Computed values

amorphous InGaZnO4 (cooled at 3 K/ps), O atom (bonded to 2 In, 1 Ga and 1 Zn; 2.27 Å from the defect) at an O vacancy (charge +2; the missing O was bonded to 2 In, 1 Ga and 1 Zn; nearest metals In at 2.0 Å, Zn at 2.1 Å, Ga at 2.3 Å, In at 2.8 Å and In at 2.8 Å) by r²SCAN (remark: not checked against measurements; a learned potential made the glass; includes a lasting rearrangement of the glass; without the cell's charged background, about 0.2 eV higher per unit of positive charge; with the core hole its sign may differ) → initial-state O 1s binding-energy shift (relative to its element's mean in the defect-free film) 0.04 eV, initial-state O 1s binding-energy shift (relative to the same atom without the defect) 0.61 eV